Simulation summary

Ag2HgI2 in R-3m; optB86b-vdW; total magnetic moment per atom: 0.0 μB/atom
CaNiSi₂O₆ clinopyroxene; r2SCANh; total magnetic moment per atom: 0.0 μB/atom
Sm2Sn2O7 in Fd-3m; hybrid DFT (HSE06) (remark: 4f moments left out); total magnetic moment per atom: 0.0 μB/atom
CaFe2O4-type SrY₂O₄; DFT (r2SCAN); total magnetic moment per atom: 0.0 μB/atom
cubic Laves phase GdCo₂; DFT (r2SCAN); total magnetic moment per atom: 1.7 μB/atom; vs observed: saturation moment per atom = 1.65 μB (Laves phase, crystalline, extrapolated to 0 K)
Sr₂SiS₄ in No. 4; r2SCAN+rVV10; total magnetic moment per atom: 0.0 μB/atom
In₁₁GaW₁₂O₄₈ in No. 65; r2SCAN+U (remark: the magnetic order is undecided); total magnetic moment per atom: 0.0 μB/atom
Th6Mn23-type Hf₆Co₂₃; r2SCAN+rVV10; total magnetic moment per atom: 1.1 μB/atom; vs observed: saturation moment per atom = 0.523 μB (Th6Mn23 type)
Li₃Pd₂Ga in No. 141; DFT (r2SCAN); total magnetic moment per atom: 0.0 μB/atom
eta-Mo₃Co₃C; DFT (r2SCAN); total magnetic moment per atom: 0.8 μB/atom
Y₅TiN₄ in No. 12; DFT (r2SCAN); total magnetic moment per atom: 0.0 μB/atom
ordered Mg₀.₁₂₅Cd₀.₈₇₅O in No. 156; hybrid DFT (HSE06); total magnetic moment per atom: 0.0 μB/atom